Calculated properties

At the DFT (r2SCAN) level, orthorhombic Ba8 Pd1 Pt2 Rh1 (Cmmm) shows a shear modulus of 10.8 GPa, a Young's modulus of 28.1 GPa, a Poisson ratio of 0.30, a density of 5.44 g/cm³, a hydrostatic bulk modulus of 23.7 GPa and a universal anisotropy index of 0.17.
According to r2SCAN+U, monoclinic Mg1 Mn2 O6 W1 (P21/c) has a shear modulus of 79.9 GPa, a Young's modulus of 206 GPa, a Poisson ratio of 0.29, a density of 6.41 g/cm³, a hydrostatic bulk modulus of 159 GPa and a universal anisotropy index of 0.06.